Calculated properties

Calculations on a freestanding ZrO₂ membrane with (101) faces and 6 cation layers, derived from the tetragonal P42/nmc polymorph (1 lanthanum in place of zirconium with 1 fluorine in place of oxygen per 45 Å² cell, outermost cation layer, clean, Miller indices from a 3.6×3.6×5.2 Å cell) with one-shot HSE06 on r²SCAN+rVV10 orbitals and geometries (remark: not checked against measurements) yield a La substitution energy, hexagonal La₂O₃ and HF consumed and monoclinic ZrO₂ and H₂O produced of -2.759 eV per La.
With r²SCAN on r²SCAN+rVV10 geometries, we obtain for a free-standing (111) slab of monoclinic (P21/c) Hf₀.₅Zr₀.₅O₂ with 6 cation layers (Hf and Zr in alternate planes, bare, doped with 1 La for Hf and 1 interstitial H per 49 Å² cell, dopants in the outermost cation layer) (remark: not checked against measurements) a dopant solution energy (H₂O and hexagonal La₂O₃ consumed, monoclinic HfO₂ formed) of -1.883 eV per La and a dopant-induced shift in the vacuum-level step ΔE_vac (dopant side minus far side) of -0.98 eV.